Computed values

Within r2SCAN, In2NiSc6 [P-62m] is found to have an interband contribution to ε2 at 3 eV of 11 and an interband contribution to ε2 at 5 eV of 6.1. CoIr2Pd [R-3m] was studied in r2SCAN, where its interband contribution to ε2 at 3 eV equals 14 and its interband contribution to ε2 at 5 eV equals 5.5. Y2GaSi2 [Immm] was studied in r2SCAN, where its interband contribution to ε2 at 3 eV equals 14 and its interband contribution to ε2 at 5 eV equals 9.7. Within r2SCAN, Ga2OY4 [I4/mmm] is found to have an interband contribution to ε2 at 3 eV of 8.3 and an interband contribution to ε2 at 5 eV of 6.4.